First-principles data

* Mg₂TiAl (space group No. 22): MACE-MPA-0 (machine-learned potential) highest Γ-point phonon frequency of the simulation cell 285.5 cm^-1, mixing enthalpy with respect to I4/mmm Ti₃Al and I4/mmm Mg₃Al 107.4 meV per atom
* magnesium dioxide (space group No. 58): DFT (PBEsol) highest Γ-point phonon frequency of the simulation cell 922.4 cm^-1
* MgCdZnSe₃ (space group No. 8): DFT (PBEsol) highest Γ-point phonon frequency of the simulation cell 304.8 cm^-1
* HgCd3Te4 (space group Pmm2): DFT (r2SCAN) highest Γ-point phonon frequency of the simulation cell 150.6 cm^-1
* HgZnCd₂SSe₃ (space group No. 8): hybrid DFT (HSE06) highest Γ-point phonon frequency of the simulation cell 286.5 cm^-1, mixing enthalpy with respect to Cm HgZn₃SSe₃ and Cm HgCd₃SSe₃ 2.715 meV per atom
* NbNO (space group No. 12): DFT (PBEsol) highest Γ-point phonon frequency of the simulation cell 913.3 cm^-1
* Sc₃FeO (space group No. 221): MACE-MPA-0 (machine-learned potential) highest Γ-point phonon frequency of the simulation cell 340.8 cm^-1
* YScS₄ (space group No. 2): DFT (PBEsol) highest Γ-point phonon frequency of the simulation cell 507.8 cm^-1, mixing enthalpy with respect to C2/m YS₂ and C2/m ScS₂ 12.71 meV per atom